DFT-r2SCAN run on tetragonal CuGa (space group P4/mmm) finished: formation enthalpy = -0.07 eV/atom
DFT-r2SCAN run on trigonal Sr2Th4H13 (space group P3m1) finished: rigidity modulus = 35 GPa, Young's modulus = 90 GPa
DFT-r2SCAN run on orthorhombic Cu2MoO3 (space group Immm) finished: theoretical density = 6.49 g/cm³, energy above the lowest-energy combination of other phases = 313 meV/atom, atomisation energy per atom = 4.73 eV/atom, total density of states (TDOS) at E_F = 0.26 per eV per atom
r²SCAN+rVV10 run on YRuGaSb3 (space group P4/nmm), no spin finished: theoretical density = 7.41 g/cm³, atomisation energy per atom = 4.28 eV/atom, total density of states (TDOS) at E_F = 0.465 per eV per atom
r²SCAN+U run on hexagonal VO (space group P-6m2) finished: net spin moment = 0.00 μB per atom
r²SCAN+rVV10 run on orthorhombic LaTiAs2 (space group Pbcm) finished: theoretical density = 5.94 g/cm³, energy above the lowest-energy combination of other phases = 73 meV/atom, atomisation energy per atom = 5.20 eV/atom, total density of states (TDOS) at E_F = 0.45 per eV per atom
r²SCAN+rVV10 run on monoclinic AgMo(PO4)F2 (space group P21/c) finished: calculated minimum direct band gap = 0.54 eV
r²SCAN+U run on rhombohedral MgMnScO4 (space group R3m) (remark: the magnetic order is undecided) finished: net spin moment = 0.00 μB per atom